SSb4Se5, nanosheet, -0.8% in-plane uniaxial strain perpendicular to the shortest lattice vector; r2SCAN; calculated direct band gap 1.313 eV
Ag2GePbSe4 [No. 82], uniaxial strain ∥ [110]: +1%; PBE; calculated direct band gap 1.013 eV
Ba6O10SiTi [No. 121]; r2SCAN; calculated direct band gap 3.355 eV
KO3Sb [No. 62], (100) in-plane biaxial strain of -2.4%; PBE+D3 (remark: doubtful: the gap is so narrow that the bands may be crossed or inverted); calculated direct band gap 0.075 eV
3R-MoS2 [R3m], +1% biaxial strain in the (0001) plane, other dimensions held; HSE06@PBE; calculated direct band gap 2.146 eV
Al2LaO6Y [No. 121], uniaxial strain ∥ [110]: +2.4%; PBE0@PBE; calculated direct band gap 6.222 eV
HgSeTe2Zn2 [No. 156], (0001) in-plane biaxial strain of -1.2%; PBEsol0; calculated direct band gap 0.499 eV
BiGaIn2O6 [No. 146]; HSE06@PBE; calculated direct band gap 3.505 eV
MoO12Te3 [No. 148], (0001) in-plane biaxial strain of +1%; HSE06@PBE; calculated direct band gap 3.091 eV
CO4Si [No. 65], under an applied pressure of 2 GPa; GW (G0W0@PBE); calculated direct band gap 3.998 eV
AlO3Y [No. 148], under an applied pressure of 2 GPa; HSE06@PBE; calculated direct band gap 6.809 eV
Ba2SSe3Sn2 [No. 139], under an applied pressure of 1 GPa; HSE06; calculated direct band gap 0.664 eV
N2OSiTi [No. 9], uniaxial strain ∥ [001]: -1%; HSEsol; calculated direct band gap 3.789 eV
Cs2GeO4Pb [No. 5]; PBE0@PBE; calculated direct band gap 4.511 eV
rutile-type Br2Ca, under an applied pressure of 2 GPa; r2SCAN; calculated direct band gap 4.986 eV
LaO14Ta2Y5 [No. 12]; HSE06@PBE; calculated direct band gap 5.418 eV